We ran DFT (r2SCAN) on Hf4InC2Sb in P-6m2 (at 7.5 GPa) and found that its calculated energy gap is 0.00 eV.
When NbCu in P4/mmm is calculated with DFT (LDA), the calculated energy gap is 0.00 eV.
When Ti3CrC4 in Cmmm is calculated with hybrid DFT (HSE06), the calculated energy gap is 0.00 eV.
When Sn4S2OSe3Te2 in Pm (+2.4% biaxial strain in the (001) plane) is calculated with rev-vdW-DF2, the calculated energy gap is 0.00 eV.
We ran DFT (PBEsol) on Ni6Cu5Al in Immm (+2% [010] uniaxial strain, lateral dimensions fixed) and found that its calculated energy gap is 0.00 eV.
When Ru2CoSi in F-43m is calculated with optPBE-vdW, the calculated energy gap is 0.00 eV.
We ran SCAN+rVV10 on GaAlS2 in P-6m2 and found that its calculated energy gap is 1.71 eV.
We ran DFT (PBEsol) on CuZr2Sb3 in P-4m2 (+1% biaxial strain in the (001) plane) and found that its calculated energy gap is 0.00 eV.
We ran DFT (r2SCAN) on Y5ScFe2O2 in Amm2 (same cell size and shape as Y5ScGa2O2) and found that its calculated energy gap is 0.00 eV.
When SnSi4 in I-4m2 ((001)-plane biaxial strain: +2%) is calculated with hybrid DFT (HSE06), the calculated energy gap is 0.73 eV.
When Hf2Te3SeCl4 in Cm is calculated with HSE06+D3, the calculated energy gap is 1.10 eV.
We ran DFT (r2SCAN) on ScAl3N4 in Amm2 (C2-type ordering) and found that its calculated energy gap is 3.36 eV.
When Nb7Ni in R-3m (uniaxially strained by -1% along [11-20]) is calculated with hybrid DFT (HSE06), the calculated energy gap is 0.00 eV.
We ran DFT (LDA) on CaLaSe2 in P4/mmm and found that its calculated energy gap is 0.00 eV.
We ran SOGGA on HgCdSeTe in P3m1 (+2.4% uniaxial strain along [1-100], other dimensions held) and found that its calculated energy gap is 0.00 eV.
We ran evGW0@r2SCAN on Li2Bi2O2SSe in P4mm and found that its calculated energy gap is 2.39 eV.
We ran r2SCAN50 on MoTlOCl4 in C2 (uniaxially strained by +1% along [001]) and found that its calculated energy gap is 4.53 eV.
We ran rVV10 on U2NBiS2 in P-4m2 and found that its calculated energy gap is 0.00 eV.
When MnAl2GeO6 in R3 is calculated with hybrid DFT (HSE06), the calculated energy gap is 4.01 eV.
We ran PBE0@PBE on LiO4Cl in P4_2/nmc and found that its calculated energy gap is 8.37 eV.
We ran hybrid DFT (HSE06) on D019 Fe3Ga (parallel (FM) spin order) and found that its calculated energy gap is 0.00 eV.
We ran HSE06+D3 on ZrSn3SSe7 in P3m1 and found that its calculated energy gap is 1.07 eV.
We ran HSE03+SOC on PdO2F in C222_1 (same cell size and shape as NiO2F) and found that its calculated energy gap is 0.00 eV.
When Sr6In2O in Fm-3m (uniaxially strained by +1% along [111]) is calculated with HSE12s, the calculated energy gap is 0.00 eV.
When Sc2CuGa3 in P3m1 is calculated with hybrid DFT (HSE06), the calculated energy gap is 0.00 eV.
We ran hybrid DFT (HSE06) on SrMgAg5 in I-4m2 ((001)-plane biaxial strain: +1%) and found that its calculated energy gap is 0.00 eV.
When HfZrIr6B in F-43m (+1.5% biaxial strain in the (001) plane) is calculated with DFT (PBEsol), the calculated energy gap is 0.00 eV.
When Ag3CuS2 in I41/a (+0.8% biaxial strain in the (001) plane) is calculated with hybrid DFT (HSE06), the calculated energy gap is 2.01 eV. When unstrained Ag3CuS2 (jalpaite, I41/amd) is measured, the band gap is 1.05 eV (298 K, direct).
We ran HSE06+D3(BJ) on C6H2F4 in P2_1/c and found that its calculated energy gap is 5.03 eV.
When K2Na3Br5 in C2/m is calculated with hybrid DFT (HSE06), the calculated energy gap is 5.07 eV.
When Zn6S4SeTe in P3m1 is calculated with hybrid DFT (HSE06), the calculated energy gap is 1.24 eV.
We ran GW (G₀W₀@r2SCAN) on cubic K2ReCl6 (uniaxially strained by -1.5% along [001]) (remark: not the ground state) and found that its calculated energy gap is 3.74 eV.